First-principles data

monoclinic TcCo₃P₂ (P2₁/m) | r²SCAN+rVV10 | ΔEf: -0.48 eV/atom
LiV2Br2Cl4 (Pnn2) | r2SCAN meta-GGA | ΔEf: -1.59 eV/atom
trigonal BaTa₂O₆ (P3̄1m) | r2SCAN meta-GGA | ΔEf: -3.27 eV/atom
rhombohedral K₂Na₂BeP₂ (R3̄m) | r2SCAN meta-GGA | ΔEf: -0.48 eV/atom
EuZn2Ge2 (I4/mmm) | r2SCAN meta-GGA | ΔEf: -0.45 eV/atom
rhombohedral LaMoN₃ (R3̄c), spin-unpolarized | r2SCAN meta-GGA | ΔEf: -1.02 eV/atom
RuRh8 (I4/mmm) | r2SCAN meta-GGA | ΔEf: 0.01 eV/atom
triclinic V₅O₁₁ (P1̄) | r²SCAN+U | ΔEf: -2.37 eV/atom
tetragonal Cd₃BeS₄ (I4̄2m) | r²SCANh | ΔEf: -0.91 eV/atom
hexagonal V₂FeBe₃ (P6₃/mmc) | r2SCAN meta-GGA | ΔEf: -0.15 eV/atom
CoCr2O6 (P42/mnm) | r²SCAN+U | ΔEf: -1.68 eV/atom
monoclinic NaGaTe₂ (C2/c) | r2SCAN meta-GGA | ΔEf: -0.72 eV/atom
orthorhombic PdGeS (Pmn2₁) | r²SCAN+rVV10 | ΔEf: -0.48 eV/atom
trigonal BaAlSn (P3m1) | r2SCAN meta-GGA | ΔEf: -0.56 eV/atom
monoclinic AgInF₄ (P2₁/c) | r2SCAN meta-GGA | ΔEf: -2.25 eV/atom
triclinic K₂Si₅S₁₁ (P1) | r²SCAN+rVV10 | ΔEf: -0.93 eV/atom
orthorhombic K₅TlS₃ (Imm2) | r²SCAN+rVV10 | ΔEf: -1.10 eV/atom
tetragonal Rb₂TiI₄Cl₂ (I4/mmm) | r2SCAN meta-GGA | ΔEf: -1.54 eV/atom
CrAsO4 (I41md) | r²SCAN+U | ΔEf: -1.81 eV/atom; vs expt.: CrAsO4 (phase not stated): formation enthalpy -1062.1 kJ/mol (298.15 K)
LaB3O6 (P63), no spin | DFT (PBE) | ΔEf: -2.61 eV/atom
tetragonal Li₂Mn₃S₄ (I4̄2m) | DFT (PBE) | ΔEf: -0.90 eV/atom
rhombohedral Li₂Pt(OH)₆ (R3) | r²SCAN+rVV10 | ΔEf: -1.26 eV/atom
monoclinic ThZrCl₈ (C2) | r²SCAN+rVV10 | ΔEf: -2.30 eV/atom
monoclinic Na₂CuV₂F₁₄ (P2₁) | r²SCAN+U+rVV10 | ΔEf: -2.73 eV/atom